Simulation summary

## tetragonal Ag2 Al1 Sb1 Sr1 (space group I4mm, No. 107)
LDA results
remark: without LO-TO splitting
highest phonon wavenumber at q = 0 (without LO–TO splitting): 310 1/cm

## monoclinic Pb6 S5 Se1 (space group C2/m, No. 12)
MACE-MPA-0 (machine-learned potential) results
remark: without LO-TO splitting
highest phonon wavenumber at q = 0 (without LO–TO splitting): 205 1/cm